Computed values

Formula & Symmetry & System & Functional & Remark & Result \\
\hline
Hg$_2$Zn$_6$S$_5$Se$_3$ & R3m, No. 160 & tellurium-on-selenium substitution (Te$_{Se}$) (site 1 of 3), 1 out of 9 & SOGGA & doubtful: it includes the strain energy of another functional's geometry & substitution energy 0.78 eV \\
Ga$_6$NP$_4$As & R3, No. 146 & - & r2SCAN+D3(BJ)-ATM & - & enthalpy of formation -0.44 eV atom⁻¹ \\
LaYNi4Ga2 & P-6m2 & neutral La-on-Ni antisite (next to 3 Ga, 1 La, 3 Ni and 3 Y), 32-atom cell & DFT (r2SCAN) & - & mean radial displacement of the defect's first coordination shell (positive outward) 0.169 Å; maximum host-atom displacement 0.424 Å \\
NaYSSe & R3m, No. 160 & - & DFT (PBEsol) & - & CBM effective mass 0.51 mₑ \\